First-principles data

| compound | space group | method | inverse screening length μ [Å⁻¹] |
|---|---|---|---|
| monoclinic SiPN₃ | Cc | a fit to the RPA's screening (on r2SCAN's bands) | 1.41 |